Computed values

| Crystal | Space group | Case | Method | Remark | Result |
|---|---|---|---|---|---|
| B3 aluminum monophosphide | - | O substituting for P (OP), off-centre O configuration, q = +1, n_def = 1 × 10^20 cm^-3, phonon–electron scattering omitted | PBEsol (partly with r2SCAN force constants) + T-matrix and Boltzmann transport | the same calculation in r2SCAN missed its lab check on dopants that give free carriers; the defect's scattering is probably a little low | κ_lat at 300 K with boundary scattering (L = 20 nm) 8.85 W m⁻¹ K⁻¹; κ_lat at 300 K with boundary scattering (L = 100 nm) 16.5 W m⁻¹ K⁻¹; κ_lat at 300 K with boundary scattering (L = 1000 nm) 27.4 W m⁻¹ K⁻¹ |
| MoH(NH3)Cp2 adsorbed on Mo/N-terminated β-Mo2N(001) | - | - | RPBE//rev-vdW-DF2 | the same calculation in rev-vdW-DF2 missed its lab check | formation energy w.r.t. Mo(s) + CH₄(g) + NH₃(g) + H₂(g) 12.67 eV |
| alpha-quartz silicon(IV) oxide | P3₂21 | Al at an interstitial site (Alᵢ) | r2SCAN with HSE06 band edges | a lower state may be missing; the host's gap may be too narrow; the carriers probably lie mostly on the host's atoms | (+/−) transition level above the valence band 5.85 eV; (+/−) transition level below the conduction band 1.94 eV |
| non-crystalline In-Zn oxide of metal composition In:Zn = 1:1 | - | Zn atom (bonded to 4 O; 3.54 Å from the defect) at an O vacancy holding one H (charge +1; as H on metal; the missing O was bonded to 3 In and 1 Zn; nearest metals Zn at 1.9 Å, In at 2.2 Å, In at 2.6 Å, In at 2.7 Å and Zn at 2.7 Å) | r2SCAN meta-GGA | such values missed their lab check; a learned potential made the glass | ⁶⁷Zn NMR quadrupolar coupling parameter C_Q 26.4 MHz; ηQ 0.81 |
| low-density amorphous InGaZnO₄ (5.53 g/cm³) | - | Zn atom (bonded to 4 O; 2.41 Å from the defect) at interstitial H (charge -1; as H on metal; nearest metals In at 2.0 Å, In at 2.0 Å, Zn at 2.4 Å, Zn at 2.9 Å and In at 3.1 Å) | LAK on r2SCAN geometries | such values missed their lab check; a learned potential made the glass; usually not the lowest form at this charge | ⁶⁷Zn NMR quadrupolar coupling parameter C_Q 22.9 MHz |
| gas-phase dissociative electron attachment e⁻ + ReO2Me → ReO2 + CH3⁻ | - | - | r2SCAN-D4//ωB97X-D3(BJ) | not checked against measurements | thermochemical threshold at 0 K 3.41 eV |
| aqueous half-reaction [Au(H2O)4]³⁺ + 2 e⁻ ⇌ [Au(H2O)2]⁺ + 2 H2O | - | - | LC-ωPBE-D3(BJ)/SMD//B3LYP-D4 with no outer waters and a literature proton hydration energy | the same calculation in ωB97M-V/SMD missed its lab check; the method's mean absolute error on like measurements is 0.44 V | standard-state reduction potential referenced to SHE 2.21 V |
| amorphous oxide with a metal composition of In:Ga:Zn = 4:2:3 | - | O atom (bonded to 1 In and 2 Ga; 3.44 Å from the defect) at interstitial H (charge -1; as a hydroxyl; nearest metals Zn at 2.5 Å, In at 2.7 Å, In at 2.7 Å, In at 2.9 Å and Ga at 3.1 Å) | r2SCAN meta-GGA | not checked against measurements; a learned potential made the glass; it may ionize in a larger cell; metals trap two of the electrons, and in HSE06 such forms are almost never as stable as charge +1; without the cell's charged background, about 0.2 eV higher per unit of positive charge; with the core hole its sign may differ | O 1s BE shift (initial state only) vs. mean O BE of the defect-free film 0.29 eV; O 1s binding energy shift in the initial-state approximation, relative to the same atom without the defect -0.12 eV |
| Mg substituting for Ga, with H added, near the a-Al₂O₃/a-InGaZnO₄ interface | - | d_int = 2.3 Å (in a-InGaZnO₄, from interface #1) | HISS | one site in one model; not checked against measurements | E_bind of H (isolated-atom reference, positive = stable against loss of the atom), same charge 0 with and without the atom 5.33 eV; binding energy Eb referenced to an isolated H atom, positive for a bound state, for the Fermi level at the conduction band minimum of amorphous InGaZnO₄ 3.40 eV |
| gaseous WO2I | - | name: iododioxotungsten | binary-encounter-Bethe (BEB) theory on Hartree-Fock orbitals with an ωB97M-V threshold | not checked against measurements; Hartree-Fock's electronic state may differ from DFT's | total electron-impact ionization cross section at 70 eV 10.8 Å²; total electron-impact ionization cross section at 100 eV 10.6 Å²; total electron-impact ionization cross section at 200 eV 8.53 Å²; total electron-impact ionization cross section at 500 eV 5.11 Å²; total electron-impact ionization cross section at 1000 eV 3.12 Å² |
| suspended 8-cation-layer-thick membrane cut parallel to the (100) plane of polar orthorhombic HfO₂ (Pmn2_1) | - | orientation given in the axes of a 3.4 × 5.1 × 3.8 Å cell, both faces clean | one-shot HSE06 on r2SCAN+rVV10 orbitals and geometries | not checked against measurements; the k-mesh can miss a band edge | two-surface average ionization energy (IE) 6.41 eV; Eea averaged over the two sides 1.65 eV; calculated E_gap (counting any surface states) 4.75 eV |
| asymmetric 27.8° grain boundary (2 -8 7)/(-10 4 1) (Σ13) in bcc W | - | - | PBEsol with spin–orbit coupling + Landauer transport | the same calculation in r2SCAN missed its lab check | RA product 1.63 fΩ m²; average probability that an electron coming from the (2 -8 7) grain is reflected 54.9 %; average probability that an electron coming from the (-10 4 1) grain is reflected 56.8 %; ballistic Landauer conductance per unit area 0.3436 ×10¹⁵ S/m² |